Computed values

DFT-r2SCAN run on a-Si₃N₄ with NH₂ and NH (reconstructed) + 6.9 HF nm⁻², recoil ejection of SiF2(NH2)(NH3) from the surface, kick along the outward normal to the group fragment of 1 Si, 2 F, 2 N and 5 H as a whole, which has 1 Si-N bond to the surface and whose Si lies 1.24 Å below the highest atom, 1.16 nm² cell at 0 K (remark: a learned potential made the glass) finished: average Bader charge on the bonded N neighbours prior to recoil = -1.99 e